Simulation summary

initially bare Ge(100), with buckled dimers (p(2×2)), after adsorbing 0.8 HBr per nm², 1.28 nm² cell
functional: RPBE//r2SCAN+rVV10
remark: r2SCAN+rVV10 missed its lab check on level shifts
vacuum-level shift ΔE<sub>vac</sub> from the unmodified surface, with the slab-interior potential as reference: 0.26 eV

AlN(10-10), with one OH on each top Al and one H on each top N, after replacing 4.3 OH per nm² by F, 0.93 nm² slab cell
functional: rev-vdW-DF2//r2SCAN+rVV10
remark: the starting surface has a lower form
vacuum-level shift ΔE<sub>vac</sub> from the unmodified surface, with the slab-interior potential as reference: 0.97 eV

Si0.5Ge0.5(100)-(2×1), with one H on each dimer atom, after replacing 0.8 H per nm² by Cl, 1.23 nm² cell
functional: r2SCAN+rVV10
remark: one random arrangement of the alloy; this method missed its lab check on level shifts
vacuum-level shift ΔE<sub>vac</sub> from the unmodified surface, with the slab-interior potential as reference: 0.19 eV

hydroxylated monoclinic ZrO<sub>2</sub>(-111) with a bridging OH coverage of 4.5 per nm², in which 4.5 OH per nm² have been replaced by Cl, 1.33 nm² slab cell
functional: r2SCAN+rVV10
vacuum-level shift ΔE<sub>vac</sub> from the unmodified surface, with the slab-interior potential as reference: 1.58 eV

previously adsorbate-free (110) face of rutile-structure TiO<sub>2</sub> in which 2 fluorine atoms take the place of each of 1.7 oxygen atoms per nm², 1.15 nm² slab cell
functional: HSE06//r2SCAN+rVV10
remark: a rebuilt layer, which a real surface needn't reach; sensitive to the slab's thickness
vacuum-level shift ΔE<sub>vac</sub> from the unmodified surface, with the slab-interior potential as reference: 0.66 eV

clean InP(110) surface after uptake of 4.1 Cl atoms/nm², 1.47 nm² slab cell
functional: rev-vdW-DF2//r2SCAN+rVV10
remark: a rebuilt layer, which a real surface needn't reach; r2SCAN+rVV10 missed its lab check on level shifts
vacuum-level shift ΔE<sub>vac</sub> from the unmodified surface, with the slab-interior potential as reference: 1.27 eV

initially bare β-Si3N4(10-10), after replacing 1.5 N per nm² by 3 Cl each, 1.32 nm² cell
functional: RPBE//r2SCAN+rVV10
remark: a rebuilt layer, which a real surface needn't reach
vacuum-level shift ΔE<sub>vac</sub> from the unmodified surface, with the slab-interior potential as reference: -0.03 eV

hydroxylated rutile SnO2(110), with 4.7 terminal OH and 4.7 bridging OH per nm², after replacing 4.7 OH per nm² by F, 1.29 nm² cell
functional: rev-vdW-DF2//r2SCAN+rVV10
remark: sensitive to the slab's thickness
vacuum-level shift ΔE<sub>vac</sub> from the unmodified surface, with the slab-interior potential as reference: 1.12 eV

rearranged OH-bearing amorphous InGaZnO<sub>4</sub> surface at an adsorbed HCl coverage of 1.7 nm⁻², 1.16 nm² slab cell
functional: rev-vdW-DF2//r2SCAN+rVV10
remark: a rebuilt layer, which a real surface needn't reach; one patch of a glass that a learned potential made
vacuum-level shift ΔE<sub>vac</sub> from the unmodified surface, with the slab-interior potential as reference: 0.40 eV

initially bare MgO(100), after replacing 0.7 O per nm² by 2 F each, 1.41 nm² cell
functional: r2SCAN+rVV10
vacuum-level shift ΔE<sub>vac</sub> from the unmodified surface, with the slab-interior potential as reference: 0.41 eV

fluorinated bixbyite In<sub>2</sub>O<sub>3</sub>(111) with 3.4 μ-F per nm², after each of 2.3 O per nm² was exchanged for 2 F, 1.78 nm² slab cell
functional: HSE06//r2SCAN+rVV10
remark: a rebuilt layer, which a real surface needn't reach
vacuum-level shift ΔE<sub>vac</sub> from the unmodified surface, with the slab-interior potential as reference: 0.34 eV

rearranged, initially bare β-Ga<sub>2</sub>O<sub>3</sub>(010) with 2.9 O/nm² each replaced by 2 Cl, 1.37 nm² slab cell
functional: r2SCAN+rVV10
remark: a rebuilt layer, which a real surface needn't reach
vacuum-level shift ΔE<sub>vac</sub> from the unmodified surface, with the slab-interior potential as reference: -0.29 eV